pair of neutral Ne and Si atoms in vacuum, different orbitals for different spins, lowest state found by scalar-relativistic r2SCAN → S² expectation value at an internuclear distance of 0.8 Å 2.01, S² expectation value at an internuclear distance of 0.9 Å 2.01, S² expectation value at an internuclear distance of 1 Å 2.02, S² expectation value at an internuclear distance of 1.1 Å 2.02, S² expectation value at an internuclear distance of 1.2 Å 2.02, S² expectation value at an internuclear distance of 1.3 Å 2.02
α-cristobalite SiO2(101) surface with 4.9 single silanol groups per nm², surface O atom (bonded to Si, and to Sn of the adsorbate; level with the adsorbate-free surface's top heavy atom) beside reacted Sn(iPr)(NMe2)3 (turned into C9H27N3Sn (with H2 from the slab, on O)), coverage 0.61 × 10¹⁴ cm⁻² by r2SCAN ΔSCF on r2SCAN+rVV10 geometries (remark: its lab check passed, but had no case like this; other products may be lower) → O 1s binding energy (referenced to the vacuum level of the adsorbate-free surface, calibrated to one measured line) 536.30 eV, O 1s CLS relative to the substrate component -1.67 eV, initial-state contribution to the O 1s core-level shift relative to the substrate peak -0.94 eV, relaxation contribution to the O 1s chemical shift with respect to the substrate peak -0.73 eV
reaction Rh(acac)(CO)2(g) + 2 SiH2Cl2(g) → RhSi(s) + CH3CCH(g) + SiCl2(g) + CH2CO(g) + 2 CO(g) + 1/2 H2(g) + 2 HCl(g) + H2O(g), acac: acetylacetonate by RPBE//rev-vdW-DF2 (remark: this method missed its lab check, putting depositions too far uphill) → ZPE-uncorrected reaction energy (electronic energies only) 5.13 eV, reaction free energy ΔG(T = 200 °C, pi = 1 bar for each gas) 0.88 eV, reaction free energy ΔG(T = 300 °C, pi = 1 bar for each gas) 0.08 eV, reaction free energy ΔG(T = 400 °C, pi = 1 bar for each gas) -0.73 eV
pristine rhodium (111) substrate, surface Rh atom (bonded to 9 Rh, and to N of the adsorbate; 0.1 Å above the adsorbate-free surface's top heavy atom; one of 3 alike) beside adsorbed atomic N, coverage 1.01 × 10¹⁴ cm⁻² by PBEsol ΔSCF on r2SCAN+rVV10 geometries → binding energy Eb of the rhodium 3d5/2 level with respect to the Fermi energy after calibration to one experimental line 307.25 eV, Rh 3d5/2 CLS relative to the substrate component 0.03 eV
atomic H adsorbed on GaAs(110), with one OH on each top Ga and one H on each top As, coverage of 0.74 × 10¹⁴ cm⁻² by r2SCAN+rVV10 (remark: the surface is metastable, as it has a lower form; at best metastable, as a reacted form is lower in r2SCAN+rVV10; a bond of the surface opens) → Bader charge on the adsorbate (net, positive for electron loss) -0.18 e, change in vacuum level on adsorption 0.01 eV, size of the Hirshfeld-partitioned spin moment on the adsorbed species 0.01 μB
SiCl4 on InP(100)-(2×2) whose top layer is P dimers, each capped by one H, molecular adsorption, coverage 0.72 nm⁻² by r2SCAN+rVV10 (remark: at best metastable, as a reacted form is lower in r2SCAN+rVV10) → shortest nonbonded Cl···In distance between adsorbate Cl and surface In 3.77 Å, maximum change in Si–Cl bond length upon adsorption 0.010 Å
reaction IrCp(CO)2* + H* → Ir(CO)2* + CpH* on Ir(111) by rev-vdW-DF2 (remark: this method missed its lab check; the saddle is only one stage's, and another may be higher; a lower path, on which other bonds change too, may exist; DFT didn't follow the whole path) → Ea relative to separately adsorbed reactants 1.23 eV
InMe3 adsorbed on chlorinated monoclinic HfO2(-111), with 2.3 terminal Cl and 6.9 bridging Cl per nm², coverage 0.76 per nm², reacted: split into InCH3 (unbound) and C2H6 (unbound), 2 In-C bonds opened and 1 C-C bond formed by r2SCAN+rVV10 (remark: not checked against measurements; other products may be lower) → reactive chemisorption energy, gas-phase reference (negative = exothermic) -0.60 eV
a-InGaZnO (In:Ga:Zn = 4:1:1), In atom (bonded to 6 O; 3.13 Å from the defect) at interstitial H (charge +1; as a hydroxyl; nearest metals In at 2.7 Å, In at 2.7 Å, In at 2.8 Å, In at 3.0 Å and In at 3.1 Å) by HSE06 on r2SCAN geometries (remark: such values missed their lab check, which had only other elements; a learned potential made the glass; the structure isn't a minimum in HSE06; includes a lasting rearrangement of the glass) → C_Q(¹¹⁵In) 178 MHz
an isolated pair of neutral Sn and La atoms, lowest electronic state found, spin-unrestricted by scalar-relativistic r2SCAN → net unpaired electron count at an internuclear distance of 0.35 Å 1, net unpaired electron count at an internuclear distance of 0.4 Å 1, net unpaired electron count at an internuclear distance of 0.45 Å 1, net unpaired electron count at an internuclear distance of 0.5 Å 1, net unpaired electron count at an internuclear distance of 0.8 Å 3, net unpaired electron count at an internuclear distance of 0.9 Å 5
bare a-Al2O3, surface O atom (bonded to 2 Al; 1.2 Å below the surface's top heavy atom; one of 4 alike) by PBEsol ΔSCF on r2SCAN+rVV10 geometries (remark: one small patch, and a learned potential made the glass) → O 1s binding energy (referenced to the vacuum level, calibrated to one measured line) 535.91 eV, O 1s CLS relative to the substrate component -0.98 eV
amorphous Ga-Zn-O with Ga:Zn = 1:1, O atom (bonded to 1 Ga and 3 Zn; 3.00 Å from the defect) at an O vacancy holding one H (charge -1; as H on metal; the missing O was bonded to 2 Ga and 2 Zn; nearest metals Ga at 1.3 Å, Zn at 1.8 Å, Zn at 2.1 Å, Zn at 3.2 Å and Zn at 3.4 Å) by r²SCAN (remark: not checked against measurements; a learned potential made the glass; metals trap two of the electrons, and in HSE06 such forms are almost never as stable as charge +1; without the cell's charged background, about 0.2 eV higher per unit of positive charge; with the core hole its sign may differ) → initial-state O 1s core-level binding energy shift relative to the O average in the defect-free film -0.36 eV, initial-state oxygen 1s core-electron binding energy minus that of the same atom without the defect -0.16 eV
amorphous InGaZnO4 of low density (5.53 g/cm³), Zn atom (bonded to 4 O; 3.45 Å from the defect) at interstitial H (charge -1; as H on metal; nearest metals In at 1.8 Å, In at 2.0 Å, In at 3.3 Å, Zn at 3.4 Å and Ga at 3.4 Å) by LAK on r2SCAN geometries (remark: such values missed their lab check; a learned potential made the glass; usually not the lowest form at this charge; the sign means little, as η is near 1) → C_Q (e²qQ/h) of ⁶⁷Zn 10.4 MHz
gaseous GeH2Et2⁺, doublet, cation of: diethylgermane by ωB97X-D3(BJ) → Ge–H interatomic distance (central atom to ligand) 1.528 Å, minimum center–ligand bond length r(Ge–C) 1.926 Å, maximum centre-to-ligand Ge–C distance 2.265 Å, C-Ge-C bond angle 101 degrees, C-Ge-H bond angle (min.) 97 degrees, largest ∠C–Ge–H 119 degrees
CH2CHCH2 adlayer on the Pt(111) surface, lateral cell area: 1.29 nm² by RPBE//rev-vdW-DF2 → average formation energy per adsorbed species at 5.4 per square nanometre, relative to CH4 and H2 in the gas phase 3.93 eV, average formation energy per adsorbed species at 6.2 per square nanometre, relative to CH4 and H2 in the gas phase 4.20 eV
clean MgO(100) surface, Cl atom (bonded to Al) of intact adsorbed AlCl3, coverage 0.71 × 10¹⁴ cm⁻² by PBEsol ΔSCF on r2SCAN+rVV10 geometries (remark: its lab check passed, but had no case like this) → Cl 2p3/2 binding energy (referenced to the vacuum level of the adsorbate-free surface, calibrated to one measured line) 203.79 eV
an α-In2Se3-type monolayer of In2Se3, at +1% biaxial strain, in a form with sixfold metals and the middle anion moved along a lattice vector, on the polar form's lattice by PBEsol (remark: not checked against measurements) → energy measured from that of the polar configuration 26.67 meV per 5-atom cell
NF3/Ru(0001), clean surface, molecular adsorption, coverage 0.99 nm⁻² by r2SCAN+rVV10 (remark: at best metastable, as a reacted form is lower in r2SCAN+rVV10) → shortest N_ads–Ru_surf bond distance 2.04 Å, maximum change in F–N bond length upon adsorption 0.032 Å
gaseous WMe3, name: trimethyltungsten by ωB97M-V//ωB97X-D3(BJ) (remark: spin-contaminated) → E(anion//anion) − E(anion//neutral) 0.00 eV
dissociation of adsorbed CH2CHCH into CHCHCH* and H* on Si-terminated t-MoSi2(112) (tetragonal) by rev-vdW-DF2 (remark: not checked against measurements) → reaction energy with each species adsorbed separately 0.35 eV
pristine molybdenum (110) substrate, Al atom (in C2H6Al; bonded to 2 C, and to 3 Mo of the surface) of reacted AlMe2Cl (split into C2H6Al (on Mo) and Cl (on Mo)), coverage 0.89 × 10¹⁴ cm⁻² by r2SCAN+rVV10 (remark: other products may be lower) → length of the shortest aluminum–carbon bond 1.96 Å, Al-C bond length (max) 2.06 Å, shortest Al–Mo bond length to the surface 2.65 Å, maximum Al–Mo bond distance to the substrate 2.92 Å, z coordinate relative to the highest non-hydrogen atom of the slab without adsorbate 2.2 Å
silver cluster (n = 4) on a monolayer MoS2 support, most favorable lying-down configuration by r2SCAN+rVV10 → shortest Ag-Ag bond length in the cluster 2.63 Å, closest contact with a surface S atom 2.57 Å, Bader charge transfer from the cluster to the support (positive when the cluster loses electrons) 0.45 e, net Hirshfeld spin moment of the cluster 0.0 μB, binding energy of the cluster to the surface, relative to the free cluster in the same frozen geometry (positive if bound) 1.72 eV
C at the coincidence interface of Ir(111) with N-terminated TiN(111), one solute atom per 1.02 nm², matched at 16:13 surface cells, rotated by 13.9°, TiN strained by 0.8% and 0.8% by RPBE (remark: the same calculation in r2SCAN missed its lab check; an idealized interface, with no sites tried inside the TiN) → Rice-Wang change in work of separation per solute atom, solute on the TiN fracture surface (negative if embrittling) -0.36 eV
AbA/CaC/AbA-stacked 3-layer WS2, stacking order: bottom → top, anions: uppercase by optB86b-vdW (remark: not checked against measurements) → a (fixed at the monolayer value) 3.168 Å, interlayer adhesion energy per interface 24.98 meV/Å^2, out-of-plane potential difference (top minus bottom, in vacuum) 0.0 mV, 2D electric polarization along the upward surface normal 0.000 pC/m
polar orthorhombic (Pca21) ZrO2 with Cd on 6.25% of the cation sites and compensating vacancies on 3.12% of the O sites, stress-free, one quasi-random Zr30Cd2O62 cell by r2SCAN+rVV10 (remark: not checked against measurements) → theoretical band gap (counting any defect levels) 3.51 eV
reaction Al(CH3CH(CH2)CH3)(EtCp)* → Al(CH3CH(CH2)CH3)* + (EtCp)* on Al/Ir-terminated IrAl(110) by optB88-vdW//rev-vdW-DF2 (remark: this method puts whole depositions too far uphill) → reaction energy with each species adsorbed separately -0.09 eV
In⁺ + OAc⁻ ion-pair channel in electron collisions with gas-phase In(OAc) by PBE0-D3(BJ)//ωB97X-D3(BJ) (remark: not checked against measurements) → thermochemical threshold Eth(0 K) 6.97 eV
amorphous Al2O3 on amorphous InGaZn4O7, O atom (bonded to 2 Al at 1.78 to 1.81 Å and 1 Zn at 2.20 Å; 4.1 Å from the defect's centre; 0.6 Å into the amorphous Al2O3 from the interface) at an O vacancy with 2 N in place of 2 O beside it (charge +3; spin moment 1 μB; 1.3 Å into the amorphous Al2O3 from the interface) in a stack by PBEsol ΔSCF on HSE06 geometries (remark: atoms' shifts narrowly missed their lab check; one small model of the interface; includes a wider rearrangement of the stack; atoms move off their sites) → O 1s core-level shift in the initial-state approximation, with respect to the same atom in the absence of the defect 1.34 eV, final-state relaxation contribution to the O 1s BE shift vs. the same atom with no defect 0.01 eV
a-InGaZnO (In:Ga:Zn = 10:1:1), O atom (bonded to 3 In and 1 Ga; to 2 In and 1 Ga without the defect; 2.82 Å from the defect) at interstitial H (charge -1; as a hydroxyl; nearest metals Ga at 2.4 Å, In at 2.4 Å, Zn at 2.6 Å, In at 2.8 Å and In at 3.1 Å) by LAK on r2SCAN geometries (remark: such values missed their lab check; a learned potential made the glass; metals trap two of the electrons, and in HSE06 such forms are almost never as stable as charge +1; includes a lasting rearrangement of the glass) → C_Q(¹⁷O) 2.48 MHz
the gas-phase dissociation Ir(EtCp)(C2H4)2 → Ir(EtCp)(C2H4) + C2H4 by r2SCAN-D4//ωB97X-D3(BJ) (remark: not checked against measurements) → dissociation energy at 0 K 2.15 eV
diamond cubic Si, vacancy-As pair (V_Si–As_Si), spin magnetic moments of 0 and 1 μB in charge states +1 and 0, respectively by DD-r2SCAN (remark: such values missed their lab check) → PL FWHM (0 K, electron capture, initial charge +1) 0.04 eV
β-Si3N4(0001) termination carrying 6.0 NH2 + 6.0 NH per nm², surface N atom (bonded to 2 H and Si, and to Hf of the adsorbate; donating an H bond to N; 0.1 Å above the adsorbate-free surface's top heavy atom; one of 2 alike) beside the adsorbed product of the step N-H* + N-HfCl3* → (N)2HfCl2* + HCl (earlier: HfCl4 binds at N-H and loses Cl as HCl), coverage 0.67 × 10¹⁴ cm⁻² by PBEsol ΔSCF on r2SCAN+rVV10 geometries (remark: its lab check passed, but had no case like this; the product may have lower forms) → N 1s binding energy (referenced to the vacuum level of the adsorbate-free surface, calibrated to one measured line) 402.58 eV, N 1s CLS relative to the substrate component 2.03 eV